Simulation summary

At the r2SCAN+rVV10 level, RbK5Te3 (C2/c) shows a formation energy from the elements of -1.20 eV atom⁻¹.